PBE+D3(BJ) gives La_Pt in PtHfSe₄ (P-3m1) (site fraction 1/4) a substitution energy E_sub of -1.89 eV.